First-principles data

cubic Ir [No. 225], A-type step on the (111) surface, unreconstructed, one layer high, from the vicinal (335) surface with terraces 8.6 Å wide by r2SCAN+rVV10 on rescaled PBEsol geometries (remark: such dipoles came out smaller than the few measured ones) -> step-edge dipole p_step per unit cell along the step (positive if the work function drops) 0.127 D